First-principles data

[DFT (r2SCAN)] amorphous InGaZnO4 (cooled at 270 K/ps), O atom (bonded to 1 Ga and 2 Zn; 3.97 Å from the defect) at an O vacancy (charge 0; the missing O was bonded to 1 In, 1 Ga and 2 Zn; nearest metals Zn at 1.8 Å, Ga at 1.9 Å, In at 2.0 Å, Zn at 2.5 Å and Zn at 3.7 Å) (remark: not checked against measurements; a learned potential made the glass; with the core hole its sign may differ): initial-state O 1s binding-energy shift (relative to its element's mean in the defect-free film) = -0.12 eV, initial-state O 1s binding-energy shift (relative to the same atom without the defect) = -0.05 eV